| crystal | symmetry | system | method | remark | result |
|---|---|---|---|---|---|
| Y-doped tetragonal HfO2 (P42/nmc, 12.5% cation substitution, 3.12% of O sites vacant for charge compensation) with dopants sequentially filling adjacent cation planes perpendicular to the b axis of the polar phase | - | stress-free, Hf28Y4O62 cell | HSE06 on r2SCAN+rVV10 geometries | not checked against measurements; the tetragonal cell is distorted, and is tetragonal only on average | energy of the highest filled state with respect to the polar Pca2_1 phase's, with the anions as the alignment reference -0.10 eV; ΔE_CBM vs polar Pca21 phase (anion alignment) 0.48 eV |
| (0001) face of bare cobalt | - | ordered monolayer of the phosphonic acid C7H9O3P (R-PO(OH)2 → RPO3H* + ½ H2, R = benzyl) | optB88-vdW on rev-vdW-DF2 geometries | not checked against measurements; a small difference, which magnifies errors | reaction energy ΔEr per molecule inserted into the monolayer (from 3.17 to 3.81 molecules/nm², negative if downhill) -2.6 eV; reaction energy ΔEr per molecule inserted into the monolayer (from 3.81 to 4.76 molecules/nm², negative if downhill) -2.7 eV |
| α-cristobalite SiO2(101) with 4.9 single silanols per nm² | - | band of the Si-O stretch of OH bonded to Si (2 modes per cell) at the reacting site before the step O-Ru(EtCp)* + N2H4 → O-Ru(NHNH2)* + EtCpH (earlier: Ru(EtCp)(dmpd) binds at O-H and loses dmpd as Hdmpd; dmpd = 2,4-dimethylpentadienyl), 1.6 nm² cell | DFT (PBEsol) | such values missed their lab check in r2SCAN+rVV10; another conformer than in r2SCAN+rVV10 | intensity-weighted band centre (harmonic) 900 cm^-1 |
| interstitial H at the (101) twin boundary in monoclinic HfO2 | - | charge -1, one solute atom per 0.82 nm² | DD-PBE0 | not checked against measurements; no finite-size charge correction | segregation energy at the most stable site, relative to an interstitial site in bulk HfO2 (negative = favourable) -0.43 eV |
| amorphous In-Zn oxide (In:Zn = 1:2) | - | Zn atom (neighbours O at 1.98, 1.99, 1.99 and 2.08 Å; H at 1.83 Å; nearest metal Zn at 2.91 Å; 1.83 Å from the defect) at interstitial H (charge -1; as H on metal; nearest metals Zn at 1.8 Å, In at 1.9 Å, In at 2.3 Å, Zn at 2.8 Å and Zn at 3.2 Å) | HSE06 on r2SCAN geometries | such values missed their lab check; a learned potential made the glass; usually not the lowest form at this charge; includes a lasting rearrangement of the glass | nuclear quadrupole coupling constant C_Q of ⁶⁷Zn -13.6 MHz; ηQ 0.68 |
| wurtzite AlN | P63mc | B on Al's site next to interstitial N, charge +1, spin 1, about Cs symmetry | PBEsol on HSE06 geometries | such values missed their lab check; the ground state is unsure; not corrected for spin contamination; values under 150 MHz may be the supercell's | axial ZFS DSS from the spin-spin interaction alone 14182 MHz; magnitude of the transverse zero-field splitting from dipolar spin-spin coupling alone 112 MHz |
| gas-phase dissociation V(NMe2)2 → V(NMe2) + NMe2 | - | - | CCSD(T)//ωB97X-D3(BJ) | not checked against measurements | 0 K bond dissociation energy 3.50 eV |
| short-circuited TiN(111)/Al0.67Sc0.33N(0001)/TiN(111) capacitor with a wurtzite film and Ti-terminated electrodes | - | 8 cation planes thick, ordered alloy with zigzag chains of the rarer cation, rock-salt TiN strained to fit the film, abrupt single-domain model, with Pt in place of the metal of the electrode's first plane at its top interface, at the top electrode | PBEsol with a finer k-mesh on r2SCAN+rVV10 geometries | the same calculation in r2SCAN+rVV10 missed its lab check; the electrode is strained by up to 5.6%; an electrode reconstructed; includes any change in the interface's bonding | ΔΦB for electrons (P away from electrode − P toward electrode) -0.54 eV |
| bare β-Si3N4 (0001) surface | - | N atom (in C8H19N2Si; bonded to C and Si, and to Si of the surface; N-C 1.53 Å, N-Si 1.84 Å, N-surface Si 1.77 Å) of reacted SiH2(NHtBu)2 (split into C8H19N2Si (on N and Si), H (on Si) and 2 × H (on N)), coverage 0.67 per nm² | PBEsol ΔSCF on r2SCAN+rVV10 geometries | not checked against measurements; the surface is metastable, as it has a lower form; other products may be lower | core-level N 1s binding-energy shift (relative to N bonded to H, C and Si in gaseous SiH2(NHtBu)2) -0.19 eV |
| gaseous Mg(OH)(OMe) | - | name: hydroxo(methoxo)magnesium | binary-encounter-Bethe (BEB) theory on G0W0 levels//ωB97X-D3(BJ) | this method missed its lab check | σ_max (total electron-impact ionization) 9.84 Å² |
| germanium (Ge) | - | substitutional Pt, at the measured lattice, charge +1, spin 1/2, about C3v symmetry, nucleus: Pt with 4 Ge at 2.41 Å, part of the defect and with the most spin | hybrid DFT (HSE06) | transition-metal guests' couplings missed their lab check; sensitive to the k-mesh; much of the isotropic part may be the PAW potential's error; rough, as it's sensitive to the k-mesh; the orbital term is left out, and may be large | ¹⁹⁵Pt isotropic hyperfine constant -285 MHz |
| amorphous indium-gallium oxide (3:1 In:Ga) | - | O atom (bonded to 3 In and 1 Ga; to 2 In and 1 Ga without the defect; 2.52 Å from the defect) at interstitial H (charge -1; as H on metal; nearest metals In at 1.9 Å, In at 2.0 Å, Ga at 2.7 Å, In at 3.2 Å and In at 3.2 Å) | HSE06 on r2SCAN geometries | such values missed their lab check; a learned potential made the glass; usually not the lowest form at this charge; includes a lasting rearrangement of the glass | C_Q(¹⁷O) -1.44 MHz |
| the reaction Mo(CH2CHCH2)4* + H* → Mo(CH2CHCH2)3* + CH3CHCH2* on Mo(110) precovered with 11.4 H per nm² | - | 1.75 nm² cell | harmonic transition-state theory on RPBE//rev-vdW-DF2 | the barrier may be too high, as the path starts above the reactants' lowest state; an earlier saddle may be higher; may be too fast, as any rise to the separated fragments isn't counted | log10 k_fwd (s⁻¹ per site, unit coverages) at 200 °C -8.8; log10 k_fwd (s⁻¹ per site, unit coverages) at 300 °C -4.8; log10 k_fwd (s⁻¹ per site, unit coverages) at 400 °C -2.1 |
| amorphous In-Ga-Zn-O (In:Ga:Zn = 3:2:1) | - | O atom (bonded to 1 In, 2 Ga and 1 Zn; 2.51 Å from the defect) at an O vacancy holding one H (charge +1; as H on metal; the missing O was bonded to 2 In, 1 Ga and 1 Zn; nearest metals Ga at 1.8 Å, Zn at 2.1 Å, In at 2.2 Å, In at 2.5 Å and In at 3.4 Å) | DFT (r2SCAN) | not checked against measurements; a learned potential made the glass; without the cell's charged background, about 0.2 eV higher per unit of positive charge; with the core hole its sign may differ | ΔEB(O 1s, initial state) with respect to the pristine-film O average 0.60 eV; change in the atom's initial-state O 1s binding energy on introducing the defect 0.19 eV |
| reaction Sc(MeCp)3* → Sc(MeCp)2* + (MeCp)* on Al/Sc-terminated Al3Sc(111) precovered with 15.3 Al per nm² | - | 2.03 nm² cell | harmonic transition-state theory on r2SCAN+rVV10//rev-vdW-DF2 | the same calculation in rev-vdW-DF2 missed its lab check on clean surfaces' barriers; the surface itself rearranges; the barrier may be too high, as the path starts above the reactants' lowest state; only an estimate, as no saddle converged; may be too fast, as any rise to the separated fragments isn't counted | log10 k_fwd (s⁻¹) at 200 °C 1.9; log10 k_fwd (s⁻¹) at 300 °C 3.8; log10 k_fwd (s⁻¹) at 400 °C 5.2 |
| O vacancy in amorphous In–Ga–Zn–O with a cation ratio In:Ga:Zn of 2:3:1 | - | 174-atom sample no. 8 | HISS | a learned potential made the glass; not checked against measurements; corrected for the glass's own relaxation | long-range migration barrier from the lowest-energy site, charge state +2 1.74 eV |
| amorphous LaAlO3 | - | one Ne atom, at one cell's lowest site, centred 2.43 Å from the nearest atom of the undisturbed glass, closest contact Ne to O 2.57 Å | r2SCAN+rVV10 | not checked against measurements; a learned potential made the glass | dissolution energy (referenced to the free gas, negative if favorable) 0.34 eV; vibrational zero-point contribution to the solution energy E_sol 0.04 eV |
| PH3 adsorbate on fluorinated hexagonal La2O3(0001), σ(F) = 15.0 nm⁻² | - | coverage 0.83 per nm², intact | r2SCAN+rVV10 | one of several forms of this termination; the surface is metastable, as it has a lower form | min. d(P–La), adsorbate P to surface La 3.24 angstrom; largest P-H bond length change upon adsorption -0.007 angstrom |
| monoclinic gallium oxide | - | complex of C incorporated on the O sublattice and Li incorporated on the Ga sublattice, charge +2, at a 6-fold site of Ga, 3-fold site of O and a 4-fold site of O, C1 symmetry, local vibrational mode: the 3rd highest of 3 | RPBE at r2SCAN's lattice | its lab check passed, but had no case like this; the structure may be metastable in r2SCAN; may lie within the host's longitudinal optical band | harmonic wavenumber ν̃ 796 cm^-1 |
| dysprosium oxide (Dy2O3) | Ia-3 | Se incorporated on the O sublattice, with the pure elements as reservoirs | rev-vdW-DF2 with HSE06 band edges | the guest's 4f shell is frozen; not checked against measurements | energy of defect formation with the Fermi level at the gap centre 4.95 eV; preferred defect charge q with the electron chemical potential at mid-gap 0.00 e |
| zinc-blende boron nitride | - | Mg at an interstitial site, neutral | HSE06 (partly with r2SCAN force constants) + T-matrix and Boltzmann transport | the same calculation in r2SCAN missed its lab check; rough, as it's largely extrapolated to long waves; from a small supercell, whose images affect the defect strongly | lattice thermal conductivity (LTC) with 1 × 10^21 defects/cm^3 at T = 300 K 91.1 W/m·K |
| amorphous indium-gallium oxide (2:1 In:Ga) | - | O atom (bonded to 4 In; 2.29 Å from the defect) at an O vacancy (charge +2; the missing O was bonded to 2 In and 1 Ga; nearest metals Ga at 2.0 Å, In at 2.0 Å, In at 2.5 Å, In at 3.4 Å and In at 3.4 Å) | DFT (r2SCAN) | such values missed their lab check; a learned potential made the glass | C_Q(¹⁷O) -1.81 MHz; ηQ 0.74 |
| the aqueous cleavage of the Si-Si bond of Si(SiH3)(OH)2-SiH3 (a cluster model of silicon) by HF | - | 2 further explicit waters, etchant at 1 mol/L, associative path | ωB97M-V/SMD//B3LYP-D4 | this method missed its lab check | contribution of the gas-phase electronic energy to Δ‡G at T = 25 °C 53.4 kJ/mol; continuum solvation contribution to ΔG‡ at 25 °C -32.2 kJ/mol; ΔZPVE term in ΔG‡ (25 °C) 6.4 kJ/mol; thermal correction to ΔH‡ at 25 °C (ZPE not included) -2.9 kJ/mol; entropy term (-TΔS) of the free energy barrier at 25 °C 54.0 kJ/mol |
| amorphous In-Ga-Zn-O (In:Ga:Zn = 5:1:6) | - | O atom (bonded to 1 In and 3 Zn; 3.17 Å from the defect) at interstitial H (charge -1; as H on metal; nearest metals Zn at 1.7 Å, Zn at 1.8 Å, Zn at 2.9 Å, Zn at 2.9 Å and In at 3.1 Å) | DFT (r2SCAN) | not checked against measurements; a learned potential made the glass; usually not the lowest form at this charge; without the cell's charged background, about 0.2 eV higher per unit of positive charge; with the core hole its sign may differ | ΔEB(O 1s, initial state) with respect to the pristine-film O average 0.13 eV; change in the atom's initial-state O 1s binding energy on introducing the defect 0.01 eV |